[HSE06] In3Al2P3Sb2(11-20) surface in R3m, 6.3 Å thick film: electron affinity = 4.48 eV
[HSEsol] InSbS in C2/m, two-dimensional (2D) nanosheet, 1-layer slab: electron affinity = 3.37 eV
[TASK] ZnAlAsSe(11-20) surface in R3m, 8.0 Å thick film: electron affinity = 3.03 eV
[rVV10] beta-CuI in P-3m1, two-dimensional (2D) nanosheet, 1-layer slab: electron affinity = 3.07 eV [measured: CuI (F-43m): electron affinity = 2.1 eV]
[TM] Sn2Ge3SeTe4(100) surface in Imm2, 6.3 Å thick film: electron affinity = 4.49 eV
[vdW-DF3-opt1] YAlO3, (010)-oriented film, ca. 11 Å thick, in the ordered crystal's own setting, outermost O sites occupied by Se: electron affinity = 4.72 eV
[rev-vdW-DF2] CdCl2 in R-3m, two-dimensional (2D) nanosheet, thickness of 3 layers: electron affinity = 4.59 eV
[r²SCAN] SrBeAsH(11-20) surface in P3m1, 5.9 Å thick film: electron affinity = 2.78 eV
[PBEsol] Li3SbO4(010) surface in P2/c, 12.2 Å thick film: electron affinity = 4.47 eV
[HSE06+D3] As2O3 in C2, sheet, 2 layers: electron affinity = 1.64 eV
[PBEsol] KHO(010) surface in P2_1/c, 7.9 Å thick film: electron affinity = 1.04 eV
[HSE06] CdHg2Zn2Te5 in R3m, (010) surface, 4.5 Å film: electron affinity = 3.22 eV
[PBEsol] HgZnTe2 in Pna21, (100) surface, 7.7 Å film: electron affinity = 3.96 eV
[LDA] Ba2AuP(110) surface in Fm-3m, 8.3 Å thick film: electron affinity = 3.06 eV
[HSE06] CdSnZn2Te4(100) surface in I-4, 9.8 Å thick film: electron affinity = 4.18 eV
[r²SCAN+rVV10] MgCdSSe(100) surface in Pmn2_1, 10.4 Å thick film: electron affinity = 3.70 eV
[HSE06] In6P5As(100) surface in C2, 18.8 Å thick film: electron affinity = 4.03 eV
[r²SCAN] AlAsSiS, two-dimensional (2D) nanosheet (remark: doubtful): electron affinity = 3.90 eV
[r²SCAN] BaMgBiH in P3m1, (11-20) surface, 7.2 Å film: electron affinity = 2.59 eV
[TASK] ordered MoS1.5Te0.5 in Pmc2_1, two-dimensional (2D) nanosheet, thickness of 2 layers (remark: doubtful): electron affinity = 5.64 eV
[BEEF-vdW] AcTlSe2(11-20) surface in R-3m, 13.5 Å thick film: electron affinity = 2.82 eV
[PBEsol] Ge2Si10H3, two-dimensional (2D) nanosheet, H → Br in the outermost H layer: electron affinity = 4.72 eV
[HSE06] RbAgO2(100) surface in C2/c, 9.8 Å thick film: electron affinity = 4.21 eV
[PBEsol] BaRhBiO6(11-20) surface in P312, 8.1 Å thick film: electron affinity = 5.94 eV